Task: estimate the DFT (r2SCAN) result for MgZnO2 (Pmc21) with Hf on 3.12% of the Mg sites (6.6×10²⁰ cm⁻³) (ordered alloy, periodic array of neutral dopants, at the undoped r2SCAN lattice, no spin-orbit coupling) (remark: not checked against measurements; the Fermi level is uncertain).
Answer: EF − EC 1.096 eV

Task: estimate the LAK on r2SCAN geometries result for bulk BAs (F-43m) in which Se substitutes for 6.25% of the As (N_Se = 2.3×10²¹ cm⁻³) (neutral dopants on a regular lattice, r2SCAN cell of the dopant-free crystal, SOC off) (remark: not checked against measurements).
Answer: EF − EC (undoped host with the same number of electrons in jellium) 0.437 eV

Task: estimate the DFT (r2SCAN) result for Se-doped AlAs (F-43m, 6.8×10²⁰ cm⁻³, 3.12% of As sites substituted) (neutral dopants on a regular lattice, r2SCAN cell of the dopant-free crystal, SOC off) (remark: not checked against measurements).
Answer: EF − EC (undoped host with the same number of electrons in jellium) 0.330 eV

Task: estimate the LAK on r2SCAN geometries result for I-doped CdTe (F-43m, 2.3×10²⁰ cm⁻³, 1.56% of Te sites substituted) (periodic impurity array (q = 0), undoped r2SCAN+rVV10 latt. params., w/o SOC) (remark: not checked against measurements).
Answer: EF − EC 0.737 eV

Q: What does TASK on r2SCAN geometries give for AlAs (F-43m) with Se on 6.25% of the As sites (1.4×10²¹ cm⁻³) (periodic array of neutral dopants, at the undoped r2SCAN lattice, no spin-orbit coupling) (remark: not checked against measurements)?
A: The EF − EC (undoped host with the same number of electrons in jellium) is 0.542 eV.

Task: estimate the TASK on r2SCAN geometries result for anatase TiO2:F (I41/amd) with F_O on 1.56% of O sites, 9.1×10²⁰ cm⁻³ (neutral dopants on a regular lattice, r2SCAN cell of the dopant-free crystal, SOC off) (remark: not checked against measurements).
Answer: EF − EC 0.296 eV

Q: What does DFT (r2SCAN) give for In2O3 (Ia-3) with Ce on 6.25% of the In sites (1.9×10²¹ cm⁻³) (periodic array of neutral dopants, site beside 6 O, at the undoped r2SCAN lattice, site symmetry 2, no spin-orbit coupling) (remark: not checked against measurements; another form is close in energy, and other methods may prefer it; the band is ill-defined, so it's taken as rigid; dopant states pin the Fermi level, so the carrier count is an estimate)?
A: The EF − EC is 1.007 eV.

Q: What does LAK on r2SCAN geometries give for cubic SrTiO3 (Pm-3m) doped with W on 6.25% of the Ti sites (1.0×10²¹ cm⁻³) (neutral dopants on a regular lattice, r2SCAN cell of the dopant-free crystal, SOC off) (remark: not checked against measurements)?
A: The EF − EC is 0.266 eV.